a free-standing (010) film of 8 cation layers cut from non-polar orthorhombic (Pbcn) ZrO2, indexed on a 5.0 × 5.6 × 5.2 Å cell, bare
functional: r2SCAN+rVV10
remark: not checked against measurements; the Pbcn crystal isn't quite a minimum; it may have no barrier to the lower form; only metastable
surface stress along the cell's 5.03 Å edge (positive if tensile): 0.03 N/m
surface stress perpendicular to the cell's 5.03 Å edge (positive if tensile): -5.81 N/m
magnitude of the shear surface stress along the cell's 5.03 Å edge: 0.01 N/m

(111)-oriented silicon in which every top surface atom carries one Br atom, etch step (*Si)3SiBr + NH3(g) → (*Si)3Si(NH2) + HBr(g) (NH3 replacing Br), A_cell = 1.15 nm²
functional: HSE06-D3(BJ)//r2SCAN+rVV10 with a ωB97M-V cluster correction
remark: not checked against measurements
adsorption energy before reaction (negative if bound): -0.15 eV
reaction energy (from the separated reactants to the separated products): 0.44 eV
reaction energy (from the separated reactants to the adsorbed products, before desorption): 0.19 eV
desorption energy of the gaseous product: 0.25 eV